First-principles data

| Compound | Space group | Theory | Result |
|---|---|---|---|
| V3Fe | Pm-3n | DFT (r2SCAN) | G 88.2 GPa; Young's modulus (Y) 228 GPa; Poisson's ratio 0.29; density 6.94 g/cm^3; bulk modulus under hydrostatic loading 184 GPa; AU 0.54 |
| Ba3(SH)4S | P-3m1, #164 | r²SCAN+rVV10 shifted to the HSE06 gap | direct absorption onset at α = 1 μm⁻¹ 4.02 eV; calculated offset of the absorption onset above the band gap 0.18 eV; direct absorption onset at α = 10 μm⁻¹ 4.12 eV; coefficient of direct absorption for 589 nm light 0.00 per μm; photovoltaic efficiency limit of a 0.5 μm film from direct optical transitions 0.0 % |
| TiNbMnFe | F-43m | DFT (r2SCAN) | G 107 GPa; Young's modulus (Y) 276 GPa; Poisson's ratio 0.29; density 7.75 g/cm^3; bulk modulus under hydrostatic loading 218 GPa; AU 0.57 |
| GaSnO2 | R-3m, #166 | DFT (r2SCAN) | 450 nm reflectance 64 %; 550 nm reflectance 69 %; 633 nm reflectance 69 %; 650 nm reflectance 69 % |
| Ba2CeZnS5 | Cmc21, #36 | r²SCAN+rVV10 | electron density-of-states effective mass 31 m_0; Nc at 300 K 4.2e+21 cm^-3; splitting between the lowest and second-lowest conduction bands 0.00 eV; hole effective mass 1.4 m_0; hole density-of-states effective mass 1.8 m_0; Nv at 300 K 6.1e+19 cm^-3 |
| KRhPu2S4 | Cmcm | DFT (r2SCAN) | unsigned on-site spin magnetic moment (Rh, w/ SOC) 0.44 μB; unsigned on-site spin magnetic moment (Pu, w/ SOC) 4.36 μB |
| NaTl2InF6 | Fm-3m, #225 | DFT (r2SCAN) | electron density-of-states effective mass 1.3 m_0; Nc at 300 K 3.6e+19 cm^-3; splitting between the lowest and second-lowest conduction bands 1.16 eV; hole effective mass 2.1 m_0; hole density-of-states effective mass 16 m_0; Nv at 300 K 1.7e+21 cm^-3 |
| C19H15O2P | P-1 | r²SCAN+rVV10 | C 2p electron count per atom (filled states) 2.8; band center ε_2p − E_VBM of occupied C states -4.94 eV; H 1s electron count per atom (filled states) 0.7; band center ε_1s − E_VBM of occupied H states -6.13 eV; P 3p electron count per atom (filled states) 2.8; band center ε_3p − E_VBM of occupied P states -2.75 eV |
| La4CoSnBi | Cmcm, #63 | DFT (r2SCAN) | Bi 6p electron count per atom (filled states) 3.8; Bi 6p-band center vs. EF (occupied states) -2.34 eV |
| KNpO2(CO3) | P63/mmc, #194 | r²SCAN+U | potassium electric field gradient (Vzz) 0.68 ×10²¹ V/m²; EFG asymmetry parameter η at the K site 0.41; magnitude of the K quadrupole coupling constant 0.999 MHz; highest ν_NQR(K) 0.513 MHz; carbon electric field gradient (Vzz) 2.87 ×10²¹ V/m²; EFG asymmetry parameter η at the C site 0.01 |
| KAgSO4 | P63, #173 | DFT (r2SCAN) | calculated energy gap 3.11 eV |
| HgIr(PO4)2 | C2/m, #12 | DFT (r2SCAN) | Drude plasma frequency 1.17 eV; rms electron group velocity at EF 1.87 ×10⁵ m/s; ρλ 71.4 ×10⁻¹⁶ Ω m²; plasma frequency along the direction where it is lowest 0.16 eV; largest intraband plasma frequency 1.74 eV; best-axis ρλ 33.4 ×10⁻¹⁶ Ω m² |